First-principles data

Task: estimate the PET-OMAD-S (machine-learned potential) result for NbRh2Al in Fm-3m, no. 225.
Answer: cell volume per atom 14.7 Å3/atom

Task: estimate the optB88-vdW result for Cu2NiMoO6 in R3, no. 146 (remark: doubtful).
Answer: cell volume per atom 10.5 Å3/atom

Task: estimate the LDA result for KBrF6 in R-3m, no. 166.
Answer: formation energy per atom -1.75 eV atom⁻¹

Q: What does PET-MAD-S 1.6 (machine-learned potential) give for Hf4ZrC4 in I4/m, no. 87?
A: The formation energy per atom is -1.04 eV atom⁻¹.

Task: estimate the PBEsol+DMFT result for corundum-type Ti2O3 in R-3c, no. 167 (+3% axial strain along [1-100] at fixed cross-section).
Answer: largest long-lived d-shell local moment in the paramagnetic state 0.178 Bohr magnetons, maximum instantaneous local moment of a d shell 1.325 Bohr magnetons and quasiparticle mass renormalization 1.379

Q: What does PBEsol give for YScCTe in P6_3mc, no. 186?
A: The bulk modulus K is 100 GPa.

Task: estimate the HSE06+BSE result for Pb2LaTaO6 in R-3, no. 148.
Answer: refractive index at λ = 589 nm from the Bethe–Salpeter equation 2.576

Q: What does BLYP give for orthorhombic IrSi ((001)-plane biaxial strain: +1.5%)?
A: The D(E) averaged from about 0.2 eV below to about 0.2 eV above E_F is 0.476 states/eV per atom.